OFR2 run on In1 O1 Sc3 in Pm3̄m, neutral O vacancy defect, 35-atom cell finished: density of states within about 0.4 eV of the Fermi level = 0.779 states/eV per atom
PBEsol run on N8 Ta1 Y3 Zr3 in R3̄m finished: density of states within about 0.4 eV of the Fermi level = 0.156 states/eV per atom
PBEsol run on BaPdAg2Ga4 in R-3m, Ni substituting for Pd, 1 in 4 finished: density of states within about 0.4 eV of the Fermi level = 0.410 states/eV per atom
HSE06 run on Mg2 Pt9 Ru1 in P4/mmm finished: density of states within about 0.4 eV of the Fermi level = 0.624 states/eV per atom